DFT results

Within r2SCAN meta-GGA, AlSiCN (space group P3m1) ((0001)-plane biaxial strain: -1.2%) is found to have a lattice constant a of 3.054 Å, a lattice constant c of 5.043 Å, a density of 3.306 g/cm³, a mean distance to the nearest neighbour of 1.838 Å, a shortest distance from C to its first shell of neighbours of 1.853 Å and a longest distance from C to its first shell of neighbours of 1.998 Å.